Calculated properties

splitting of chemisorbed CH2NH into adsorbed CH2N and a hydrogen adatom on Al-terminated θ-CuAl2(001) / RPBE//rev-vdW-DF2 (remark: not checked against measurements) / reaction energy with each species adsorbed separately: 0.55 eV
4H-carborundum, Sr_{Si} defect, 4H polytype, quasicubic silicon site, -2 charge state / DFT-PBEsol (remark: from a small supercell, whose images affect the defect strongly) / d(Sr–C) for the 3 closest C atoms: 2.29 angstrom / force constant k of the Sr–C stretch (3 nearest C atoms): 10.7 eV/Å² / Sr–C distance (4th nearest C atom): 2.33 angstrom / Sr–C stretching force constant for the 4th nearest C atom: 9.5 eV/Å²
p-OSG (SiCOH) with 2 CH3 per 3 Si (cell composition Si27C18O45H54), one Ar atom, site of lowest insertion energy in one supercell, nearest atom of the unperturbed glass 2.83 Å from its center, tightest contact Ar–H 2.98 Å, thermal motion neglected / r2SCAN+rVV10 (remark: the glass is a bond-switching model) / argon partial charge from Bader analysis: 0.00 e / maximum host-atom displacement: 0.30 angstrom / distortion energy of the glass matrix: 0.01 eV
the aqueous cleavage of the Si-O bond of Si(OH)2-O in the ring Si(OH)2O(SiH2O) (a cluster model of strained SiO2) by OH⁻, 3 further explicit waters, etchant at 1 mol/L, associative path / LC-ωPBE-D3(BJ)/SMD//B3LYP-D4 (remark: this method missed its lab check) / effective activation Gibbs energy at 25 °C (maximum rise above the lowest preceding minimum, reactants included): 40.3 kJ/mol / log10(k_Eyring/s⁻¹) per bond at 25 °C with 1 mol/L etchant: 5.7
RhF4 adsorbate on Rh(111) / optB88-vdW//rev-vdW-DF2 (remark: the same calculation in rev-vdW-DF2 missed its lab check) / adsorption energy (negative values indicate binding): -4.11 eV / formation energy w.r.t. Rh(s) + HF(g) + H2(g): 0.63 eV
amorphous Al2O3 on amorphous InGaZn4O7, added N atom (bonded to 1 Zn at 1.93 Å, 1 Ga at 1.94 Å and 2 Al at 1.95 to 2.03 Å; 1.2 Å into the amorphous Al2O3 from the interface) at an O vacancy with 2 N in place of 2 O beside it (charge 0; 1.3 Å into the amorphous Al2O3 from the interface) in a stack / DFT-HSE06 (remark: one small model of the interface; includes a wider rearrangement of the stack; atoms move off their sites) / N IAO charge (ground state): -1.13 e
OH-terminated amorphous HfO2 (6.7 OH nm⁻²), reaction O-H* + HfCl4 → O-HfCl3* + HCl at a full inhibitor layer of iodoethane (bound by EtI → C2H5* + I*; 1.7 per nm²), A = 1.19 nm² per cell / r2SCAN+rVV10 (remark: one patch of a glass that a learned potential made) / interatomic distance between the reacting hydrogen and chlorine atoms at the transition state: 1.36 angstrom / interatomic distance between the reacting hafnium and oxygen atoms at the transition state: 2.05 angstrom / interatomic distance between the reacting oxygen and hydrogen atoms at the transition state: 1.59 angstrom / interatomic distance between the reacting hafnium and chlorine atoms at the transition state: 2.77 angstrom
clean Ge(001)-(2×1) apart from the reaction site, reaction H* + Cl* → HCl(g) (recombinative desorption) at neighbouring atoms of two dimers in one row (Ge-H and Sn-Cl), A = 2.56 nm² per surface cell / r2SCAN+rVV10 (remark: not checked against measurements) / reaction energy including product desorption: 1.66 eV / reaction energy ΔE before by-product desorption, products adsorbed: 1.30 eV / energy needed to release the adsorbed product into the gas phase: 0.35 eV
wurtzite cadmium(II) selenide (P63mc, hexagonal), F_{Se} defect, under the most favourable growth conditions for the dopant, Δμ_F = -3.8 eV and Δμ_Se = -1.45 eV relative to the elemental phases / r2SCAN+rVV10 with HSE06 band edges + a hydrogenic model with r2SCAN's band mass (remark: not checked against measurements) / charge-state 0 formation energy (E_F at the VB maximum): 1.46 eV
loss of H⁻ from gaseous C2HCl3⁻ to give CCl2CCl, parent molecule: trichloroethylene / ωB97M-V//ωB97X-D3(BJ) (remark: not checked against measurements) / ΔE_diss(0 K): 4.40 eV
gas-phase dissociation Ru(CO)3(NMe3) → Ru(CO)3 + NMe3 / B2GP-PLYP-D3(BJ)//ωB97X-D3(BJ) (remark: not checked against measurements) / dissociation energy at 0 K: 1.81 eV
(0001)-oriented α-quartz SiO2 with 2 Cl in place of each of 0.7 O atoms per nm² of its originally bare, siloxane-bridged surface, surface area of 1.44 nm² per cell / r2SCAN+rVV10 / mean Bader charge of added Cl bonded to 1 Si: -0.78 e / d(Cl-Si), mean for added Cl bonded to 1 Si: 1.999 angstrom
the reaction Ru(CH2CHCH2)(CH2CHCH)* → Ru(CH2CHCH2)* + CH2CHCH* on Ru(0001) / rev-vdW-DF2 (remark: this method missed its lab check) / transition-state energy relative to the adsorbed reactant: 0.51 eV
freestanding GaN thin film with (100) surfaces and 8 cation layers derived from the Fm-3m rocksalt structure, clean surface / PBEsol on r2SCAN+rVV10 geometries (remark: not checked against measurements) / surface formation energy (mean of both faces): 1.05 J m-2 / total energy with respect to the bulk wurtzite structure (space group P63mc): 1018.5 meV per cation / energy of the crystal that it was cut from relative to the bulk wurtzite (P63mc) phase: 873.2 meV per cation / size of the vacuum-level shift from one face to the other: 0.00 eV
gas-phase dissociative ionization e⁻ + YCl3(NHMe2) → YCl2(NHMe2) + Cl⁺ + 2 e⁻ / r2SCAN-D4//ωB97X-D3(BJ) (remark: not checked against measurements) / thermodynamic threshold (T = 0 K): 18.72 eV
surface reaction chain-C6(ads) → CCCCC(ads) + C(ads) on the Si-terminated (111) surface of NiSi2, chain-C6: a chain of bare carbon atoms / optB88-vdW//rev-vdW-DF2 (remark: the same calculation in rev-vdW-DF2 missed its lab check; the surface itself rearranges; no saddle, and the path may rise further; the top lies below the separated reactants or products) / E_max(proposed path) − E(adsorbed reactant): 1.68 eV